Calculated properties

According to PBE0@PBE, the (11-20) surface of K4HgP2 in R-3m (5.6 Å film) has an ionization potential of 2.94 eV. At the MVS level, the (11-20) surface of CdZn2S2Se in R3m (5.9 Å film) shows an ionization potential of 6.43 eV. According to r²SCAN, the LaVOSe₂(010) surface in C2/m, no. 12 (7.8-Å-thick slab) has an ionization potential of 4.27 eV. According to SCAN+rVV10, a (110) slab of potassium sodium phosphide KNa₂P in Fm3̄m, no. 225 (12.7-Å-thick slab) has an ionization potential of 3.16 eV. At the r²SCAN level, the ordered Mg₀.₂₅Cd₀.₅Zn₀.₂₅Se(112̄0) surface in P3m1, no. 156 (8.4-Å-thick slab) shows an ionization potential of 6.22 eV. At the vdW-DF2 level, the (010) surface of AgH3NBr in P21/m (8.9 Å film) shows an ionization potential of 5.66 eV. At the TASK level, a two-dimensional (2D) nanosheet of Sb₂SeTe₂ in P2₁/m, no. 11 (2-layer slab) shows an ionization potential of 4.79 eV. According to r²SCAN, the K₂PbSSe(010) surface in P2₁/m, no. 11 (4.3-Å-thick slab) has an ionization potential of 4.21 eV. According to r2SCAN+D3(BJ)-ATM, the (100) surface of RbKSc2As2O in I4mm (8.7 Å film) has an ionization potential of 1.94 eV. At the r²SCAN level, the Al₂AsBi(110) surface in I4̄2d, no. 122 (4.3-Å-thick slab) shows an ionization potential of 5.32 eV. At the r2SCAN+D3(BJ) level, the (001) surface of Sr2Sn in Pnma (15.0 Å film) shows an ionization potential of 2.58 eV. According to PBEsol+D3(BJ), a two-dimensional (2D) nanosheet of ordered InSe₀.₅S₀.₅ in P6₃mc, no. 186 (2-layer slab) has an ionization potential of 5.77 eV. According to LDA, a two-dimensional (2D) nanosheet of ScSiSe₃ in R3̄, no. 148 (1 ML) has an ionization potential of 6.35 eV. At the vdW-DF2 level, a sheet of Hf5Se6Te4 in Cm (1 layer) shows an ionization potential of 5.11 eV. According to HSE, the PbGe₂F₆(010) surface in C2/m, no. 12 (6.9-Å-thick slab) (remark: doubtful: the cells may differ in a second way, such as a distortion that only some of them made, so their differences needn't come from the stated change) has an ionization potential of 7.64 eV. According to vdW-DF3-opt2, a two-dimensional (2D) nanosheet of Ge₂SnF₈ in C2/m, no. 12 (3-layer slab) has an ionization potential of 7.30 eV.